{"compound": "Mg2Cd2STe3", "space_group": "Cm", "method": "GGA-PBEsol", "harmonic average of the effective mass of holes over crystal directions [m_0]": 0.311, "VRH shear modulus G [GPa]": 13.62, "VRH-averaged elastic modulus E [GPa]": 36.87, "Poisson's ratio (Hill)": 0.353, "polycrystalline longitudinal elastic wave velocity v_l [km s⁻¹]": 3.605}
{"compound": "monoclinic MgS2SeZn2", "space_group": "Cm, #8", "system": "calcium replacing magnesium, 1 in 6", "method": "DD-RSH-CAM", "calculated largest energy gap near the Fermi level [eV]": 3.891, "calculated gap between the highest occupied and lowest unoccupied levels [eV]": 3.891}
{"compound": "tetragonal GeMg3Pt12", "space_group": "P4/mmm, #123", "method": "r²SCAN", "lattice constant a [Å]": 3.929, "unit-cell parameter c [Å]": 15.70}
{"compound": "monoclinic CdCu4S8Sn2Zn", "space_group": "C2, #5", "method": "r²SCAN", "atomic volume [Å3/atom]": 20.5}
{"compound": "orthorhombic Ni3SbSn2 (100) surface", "space_group": "Cmcm, #63", "system": "5.9 Å film", "method": "HISS", "calculated electronic band gap [eV]": 0.00}
{"compound": "orthorhombic BeTe2Zn", "space_group": "Pna2_1, #33", "method": "HSE", "heat of formation [eV/atom]": -0.54}
{"compound": "monoclinic Ca2FeO6Re (010) surface", "space_group": "P2_1/c, #14", "system": "8.3 Å film", "method": "GGA-PBEsol", "remark": "doubtful", "calculated electronic band gap [eV]": 0.00, "measured": "bulk Ca2FeO6Re (monoclinic double perovskite, P21/c): band gap 0.05 eV (approximate, below 150 K, photoelectron spectroscopy)"}
{"compound": "tetragonal Ga3MgPt12", "space_group": "P4/mmm, #123", "system": "neutral gallium vacancy (site 1 of 2), 32-atom cell, from the pure elements", "method": "PET-OMAD-S (machine-learned potential)", "energy of formation [eV]": 2.77}
{"compound": "orthorhombic FeNS", "space_group": "Pmn2_1, #31", "method": "r²SCAN", "average DOS within approximately ±0.4 eV of the Fermi level [states/eV per atom]": 0.213, "spin polarization ratio near the Fermi energy [%]": -42.49, "VRH shear modulus G [GPa]": 155.1, "VRH-averaged elastic modulus E [GPa]": 368.8, "ω_max(Γ) of the simulation cell [cm-1]": 748.9, "largest atomic spin magnetic moment [μB]": 0.844}
{"compound": "monoclinic AuO4P", "space_group": "C2/c, #15", "system": "germanium replacing gold, 1 in 6", "method": "LDA", "calculated gap between the highest occupied and lowest unoccupied levels [eV]": 0.274}
{"compound": "tetragonal S2Ta3", "space_group": "I4/mmm, #139", "system": "tungsten replacing tantalum (10-fold site), 1 in 15", "method": "r2SCAN+rVV10", "average DOS within approximately ±0.4 eV of the Fermi level [states/eV per atom]": 0.452}
{"compound": "monoclinic Hg3Se2Te", "space_group": "Pm, #6", "method": "GGA-PBEsol", "atomic volume [Å3/atom]": 30.8}
{"compound": "B2 AgY", "system": "neutral yttrium vacancy, 32-atom cell, Ag-rich", "method": "PET-MAD-S 1.6 (machine-learned potential)", "energy of formation [eV]": 1.28}
{"compound": "orthorhombic BaPt2SrTe2", "space_group": "Imm2, #44", "method": "SOGGA", "VRH shear modulus G [GPa]": 29.27, "VRH-averaged elastic modulus E [GPa]": 76.85, "ω_max(Γ) of the simulation cell [cm-1]": 180.2, "Poisson's ratio (Hill)": 0.313, "polycrystalline longitudinal elastic wave velocity v_l [km s⁻¹]": 3.443, "transverse wave speed c_T in a polycrystalline solid [km s⁻¹]": 1.798}
{"compound": "monoclinic Ba2O8Zr3 (110) surface", "space_group": "C2/m, #12", "system": "5.7 Å film", "method": "r2SCAN+rVV10", "conduction band minimum below the vacuum level [eV]": 1.35}
{"compound": "rhombohedral Ge2Sr", "space_group": "R-3m, #166", "system": "neutral germanium vacancy (site 2 of 2), 24-atom cell", "method": "PBEsol0", "remark": "doubtful", "calculated largest energy gap near the Fermi level [eV]": 0.889, "calculated gap between the highest occupied and lowest unoccupied levels [eV]": 0.889}
{"compound": "Hf3Sn2Se5Te5", "space_group": "P1", "system": "neutral Hf vacancy (site 3 of 3), 30-atom cell", "method": "vdW-DF3-opt2", "remark": "doubtful: the cell, or its vacuum, may be too small for this result", "average DOS within approximately ±0.4 eV of the Fermi level [states/eV per atom]": 0.353}
{"compound": "tetragonal NbNi2Si2", "space_group": "I4/mmm, #139", "system": "copper replacing nickel, 1 in 10", "method": "r²SCAN", "lattice constant a [Å]": 3.585, "unit-cell parameter c [Å]": 9.975, "average bond length at the dopant site (4 nearest neighbors) [Å]": 2.290, "ΔV/V (per-atom volumes) [%]": 0.440}
{"compound": "monoclinic AgCr2CuS6Sb", "space_group": "C2, #5", "method": "MACE-MPA-0 (machine-learned potential)", "ω_max(Γ) of the simulation cell [cm-1]": 369.0, "formation energy referenced to the C2/m phases of Cr2Ag2SbS6 and Cr2Cu2SbS6 [meV atom⁻¹]": 7.413}
{"compound": "monoclinic O4TiV", "space_group": "P2_1/m, #11", "method": "r²SCAN", "atomic volume [Å3/atom]": 15.7}
{"compound": "rhombohedral In3Te4Y", "space_group": "R-3m, #166", "system": "neutral indium self-interstitial, 32-atom cell, from the pure elements", "method": "r2SCAN+SOC", "remark": "doubtful: it includes the strain energy of another functional's geometry", "energy of formation [eV]": 0.90}
{"compound": "α-Na2O4U (100) surface", "system": "8.5 Å film", "method": "HSE", "calculated minimum direct energy gap [eV]": 3.589}
{"compound": "monoclinic Ge2Mg2Se3Te", "space_group": "Cm, #8", "method": "HSE", "average distance from Se to its 5 nearest neighbors [Å]": 2.766}
{"compound": "orthorhombic CaClCs2I3 (010) surface", "space_group": "Immm, #71", "system": "15.1 Å film", "method": "r2SCAN+D3(BJ)", "remark": "doubtful: it includes the strain energy of another functional's geometry", "surface energy γ [J/m²]": 0.20}
{"compound": "AgGaSn2", "space_group": "P4/mmm", "system": "Ge substituting for Sn, 12.5% Ge", "method": "r²SCAN", "lattice constant a [Å]": 3.285, "unit-cell parameter c [Å]": 8.082, "average bond length at the dopant site (12 nearest neighbors) [Å]": 3.017, "ΔV/V (per-atom volumes) [%]": -2.583}
{"compound": "Ba2AgGa4Ge3", "space_group": "P-4m2", "system": "neutral Ga-on-Ge antisite (5-fold site), 30-atom cell, from the pure elements", "method": "HSE", "remark": "doubtful: it includes the strain energy of another functional's geometry", "energy of formation [eV]": -0.24}
{"compound": "tetragonal CaIn7Pd2 (100) surface", "space_group": "I4/mmm, #139", "system": "4.6 Å film", "method": "PET-OMat-S (machine-learned potential)", "surface energy γ [J/m²]": 0.61}
{"compound": "KB2SbO6", "space_group": "R-3", "system": "Mo substituting for Sb, 1 in 4", "method": "GGA-PBEsol", "remark": "doubtful: two programs disagree under PBEsol", "ΔE_sub [eV]": -0.96}
{"compound": "cubic GaMgNbOs (110) surface", "space_group": "F-43m, #216", "system": "6.6 Å film", "method": "GGA-PBEsol", "calculated electronic band gap [eV]": 0.00}
{"compound": "monoclinic Au3Ca4CdZn8", "space_group": "Cm, #8", "method": "AM05", "remark": "doubtful: it includes the strain energy of another functional's geometry", "heat of formation [eV/atom]": -0.32}
{"compound": "BaSr3Pd", "space_group": "Cmc21", "method": "PET-MAD-S 1.6 (machine-learned potential)", "atomic volume [Å3/atom]": 47.6}
{"compound": "monoclinic AlIn4N5", "space_group": "Cm, #8", "method": "LDA", "calculated electronic band gap [eV]": 0.18}